DFT results

BH2OC(CH3)(CHC(CH3)(O)) adsorbed on Ru(10-15) | RPBE//rev-vdW-DF2 (remark: the same calculation in rev-vdW-DF2 missed its lab check) | energy of adsorption (negative = exothermic) -1.10 eV | E_f (vs. BH3(g), H2O(g), CH4(g), H2(g)) 3.55 eV
acetylacetone (enol) adsorbed on bare α-Al2O3(0001), non-dissociative adsorption, θ = 0.73 nm⁻² | ωB97M-V//r2SCAN+rVV10 (remark: at best metastable, as a reacted form is lower in r2SCAN+rVV10) | adsorption energy, defined as E(adsorbate/surface) − E(surface) − E(free adsorbate) -2.17 eV
XeF2 on hydroxylated wz-ZnO(10-10) (3.0 terminal OH, 3.0 bridging OH, 3.0 H2O per nm²), non-dissociative adsorption, θ = 0.75 nm⁻² | RPBE-D3//r2SCAN+rVV10 (remark: not checked against measurements; at best metastable, as a reacted form is lower in r2SCAN+rVV10) | adsorption energy, defined as E(adsorbate/surface) − E(surface) − E(free adsorbate) -0.36 eV
Ni(acac)2 adsorbed on Al/Ni-terminated NiAl(110), acac: acetylacetonate | r2SCAN+rVV10//rev-vdW-DF2 (remark: the same calculation in rev-vdW-DF2 missed its lab check) | energy of adsorption (negative = exothermic) -2.35 eV | formation energy relative to Ni(s), CH4(g), H2O(g) and H2(g) 10.07 eV
Co(CO)3(NO) on β-Si3N4(0001) with surface coverages of 6.0 NH2/nm² and 6.0 NH/nm², non-dissociative adsorption, θ = 0.67 nm⁻² | ωB97M-V//r2SCAN+rVV10 (remark: not checked against measurements) | adsorption energy, defined as E(adsorbate/surface) − E(surface) − E(free adsorbate) -0.43 eV
AsH3 adsorption on Si(100)-2×1 with a single Cl on each atom of every dimer, non-dissociative adsorption, θ = 0.85 nm⁻² | ωB97M-V//r2SCAN+rVV10 (remark: not checked against measurements) | adsorption energy, defined as E(adsorbate/surface) − E(surface) − E(free adsorbate) -0.17 eV
adsorbed cyclo[CH2CH2CH2CH2CHCH] on the Al-terminated RuAl(100) surface | RPBE//rev-vdW-DF2 (remark: the same calculation in rev-vdW-DF2 missed its lab check) | energy of adsorption (negative = exothermic) 0.05 eV | formation energy (reference species: CH4(g), H2(g)) 6.08 eV
HCOOH on the clean, siloxane-closed (0001) surface of α-quartz SiO2, non-dissociative adsorption, θ = 0.70 nm⁻² | RPBE-D3//r2SCAN+rVV10 (remark: not checked against measurements) | adsorption energy, defined as E(adsorbate/surface) − E(surface) − E(free adsorbate) -0.32 eV